A-type CoSi2 contact on silicon doped to 3 × 10²⁰ cm⁻³ with 2/3 monolayer of boron in atomic plane 2
functional: VASP (PBE)
electron barrier Φ_e: 0.528 eV
energy depth of E_F within the slab's own electronic bands: 0.00 eV
log10 of the p-type specific contact resistance: -9.12 Ω cm²

ScGeSbO6 (P42nm)
functional: DFT-r2SCAN
crystallographic density D_x: 5.67 g/cm^3
E_coh per atom: 5.33 eV per atom